Simulation summary

Formula	Symmetry	System	Method	Remark	Electron affinity χ [eV]	measured
perovskite ZnGeO₃	Pnma	(001)-oriented surface, t_film = 10.0 Å	DFT (LDA)	-	5.73	-
AlSCl	P3m1	2D sheet, 2 ML	vdW-DF-C09	doubtful	5.50	-
BaCaCdSb2	Cmc21	(100) surface, 9.4 Å film	DFT (PBEsol)	-	3.02	-
HfSn₂PtSe₈	Cm	2D sheet, number of layers: 1	rev-vdW-DF2	-	5.13	-
YSc₂N₃	P2₁/m	(100)-oriented surface, t_film = 16.9 Å	hybrid DFT (HSE06)	-	2.47	-
SnZnS₂	P6₃mc	2D sheet, number of layers: 1	hybrid DFT (HSE06)	doubtful	3.02	-
double perovskite Ca₂ScSbO₆	-	(010)-oriented surface, t_film = 8.5 Å	HISS+SOC	-	3.03	-
HgSe	Pnma	2D sheet, 3 ML	rVV10	-	4.96	-
Be₂Zn₃SSe₄	Cm	(010)-oriented surface, t_film = 5.7 Å	hybrid DFT (HSE06)	-	3.46	-
Al₆P₅Sb	C2	(100)-oriented surface, t_film = 11.8 Å	BEEF-vdW	-	4.52	-
HfPtS3Se	-	P substituting for Se in a sheet, 25% P	DFT (PBEsol)	doubtful	5.54	-
hexagonal Gd₂O₂S	-	(101̄1)-oriented surface, t_film = 8.9 Å	hybrid DFT (HSE06)	-	1.42	-
K₂CdSbH	P2₁/m	(010)-oriented surface, t_film = 4.8 Å	DFT (PBEsol)	-	1.49	-
CrSCl	P3m1	sheet, 3 layers	DFT (LDA)	doubtful	5.99	-
LiAs	P2₁/c	(100)-oriented surface, t_film = 10.2 Å	EV93	-	2.45	-
Mg₂ZnSSe₂	Cmc2₁	(100)-oriented surface, t_film = 12.3 Å	DFT (PBEsol)	-	3.52	-
LiTlCl₄	C2/m	2D sheet, number of layers: 1	HISS	-	5.29	-
SnPS₃	R3̄	2D sheet, number of layers: 1	HSEsol	-	3.96	-
Rb₂PdF₃Br	Amm2	(110)-oriented surface, t_film = 7.2 Å	hybrid DFT (HSE06)	doubtful: the cells may differ in a second way, such as a distortion that only some of them made, so their differences needn't come from the stated change	2.42	-
Ga₅AlP₄As₂	Cm	(010)-oriented surface, t_film = 17.5 Å	optB88-vdW	-	4.23	-
HgZnO₂	R3̄m	(101̄0)-oriented surface, t_film = 5.5 Å	hybrid DFT (HSE06)	-	4.71	-
RhGaSe3	-	neutral Rh vacancy in a sheet, 20-atom cell	DFT (r2SCAN)	doubtful	5.58	-
Li₄ZnN₂	R3̄m	(112̄0)-oriented surface, t_film = 3.6 Å	HSEsol	-	1.89	-
Cs2AgIrCl6	Fm-3m	(110) surface, 7.1 Å film	hybrid DFT (HSE06)	-	4.18	-
Hf₄Se₅Te₃	Pm	2D sheet, number of layers: 1	N12-SX	doubtful: this k-mesh is coarse for a metal	4.64	-
KHgSe	-	(001) slab, roughly 7 angstroms thick, using the ordered phase's crystallographic axes, outermost potassium atoms replaced by thallium	DFT (LDA)	-	4.11	-
Pb₃Se₂Te	P3̄m1	(112̄0)-oriented surface, t_film = 8.8 Å	hybrid DFT (HSE06)	-	3.46	-
SnO	Pca2₁	2D sheet, number of layers: 1	rev-vdW-DF2	-	2.82	SnO (P4/nmm): electron affinity 3.8 eV (printed film about 4 nm thick, UPS)
CdSnS₂	P6₃mc	(112̄0)-oriented surface, t_film = 9.9 Å	DFT (LDA)	-	4.05	-
Ni₂SeS₃	-	2D sheet	DFT (PBEsol)	-	5.09	-
In₂Ga₃N₃As₂	Cm	(010)-oriented surface, t_film = 7.2 Å	DFT (PBEsol)	-	4.29	-
NaP	-	(001) slab, thickness ~10 Å, K replacing the outermost Na atoms	DFT (r2SCAN)	-	0.62	-